Simulation summary

BiCuTiO4 (space group Cc, #9) by r2SCAN+rVV10 => density ρ 7.20 g/cm^3, energy above the convex hull of competing phases 38 meV/atom, cohesive energy 5.32 eV per atom
WMo6Re2C9 (space group P-6m2, #187) by r2SCAN => density ρ 11.16 g/cm^3, cohesive energy 7.08 eV per atom, D(E_F) 0.16 per eV per atom
Ba2Ge17 (space group Fd-3m) by r2SCAN => density ρ 4.99 g/cm^3, energy above the convex hull of competing phases 120 meV/atom, cohesive energy 3.76 eV per atom, D(E_F) 0.55 per eV per atom
CaRuInGe2 (space group P2_1/m, #11), no spin by r2SCAN => density ρ 6.33 g/cm^3, cohesive energy 4.13 eV per atom, D(E_F) 0.415 per eV per atom